{"compound": "Sr2Ca6SiGe3", "space_group": "Pm, no. 6", "method": "hybrid DFT (HSE06)", "average distance from Ge to its 9 nearest neighbors [Å]": 3.267, "average distance from Si to its 9 nearest neighbors [Å]": 3.250}
{"compound": "Mn2Co2SiGe", "space_group": "Pmn21", "method": "DFT (r2SCAN)", "average distance from Ge to its 9 nearest neighbors [Å]": 2.477}
{"compound": "Ru2Ni6Si3Ge", "space_group": "Pm, no. 6", "method": "DFT (r2SCAN)", "average distance from Ge to its 9 nearest neighbors [Å]": 2.435, "average distance from Si to its 9 nearest neighbors [Å]": 2.380}
{"compound": "Hf3Co2Si2Ge", "space_group": "Cmc21", "method": "DFT (r2SCAN)", "average distance from Ge to its 9 nearest neighbors [Å]": 2.608}
{"compound": "Ir7NiSnGe3", "space_group": "Cm, no. 8", "method": "DFT (r2SCAN)", "average distance from Ge to its 9 nearest neighbors [Å]": 2.638, "average distance from Sn to its 9 nearest neighbors [Å]": 2.699}